Calculated properties

Sr4FeNbO8 (space group Cmmm, orthorhombic); r²SCAN+U; highest mode slope 8.6 cm-1/GPa; highest mode Gruneisen parameter 1.35; least Gruneisen parameter of modes from 50 cm-1 0.14; bulk modulus 131 GPa